Simulation summary

formula  case  functional  remark  result
gas-phase ligand exchange Ir(EtCp)(cod) + AlH3 → IrH(cod) + AlH2(EtCp)  cod: 1,5-cyclooctadiene  ωB97M-V//ωB97X-D3(BJ)  not checked against measurements; one step's saddle wasn't found in DFT  enthalpy change at 298 K from the separated reactants to the singlet activated complex of step 1 of 2 35.8 kJ mol⁻¹
the gas-phase silylation Rh(hfac)(CO)2 + SiH2Cl2 → Rh(SiHCl2)(CO)2 + Hhfac  Hhfac: hexafluoroacetylacetone (enol), hfac: hexafluoroacetylacetonate  PBE0-D3(BJ)//ωB97X-D3(BJ)  not checked against measurements  enthalpy change at 298 K from the separated reactants to the singlet activated complex of step 2 of 2 86.3 kJ mol⁻¹